{"formula": "zinc blende gallium arsenide", "sg": "#216", "case": "Sn_{As} center, charge 0, spin 1/2, about C1 symmetry, nucleus: As with 4 Ga at 2.44 to 2.46 Å, 4.06 Å from the atom with the most spin", "xc": "HSE06", "remark": "probably depends on the cell's size; sensitive to the k-mesh; the isotropic part lacks core polarization; in a test radical the isotropic part was over 25% off the all-electron value", "principal HFCC A(⁷⁵As), smallest in magnitude [MHz]": -7.22, "⁷⁵As principal hyperfine coupling constant of intermediate magnitude [MHz]": -9.65, "arsenic-75 hyperfine tensor eigenvalue with the largest absolute value [MHz]": 48.9}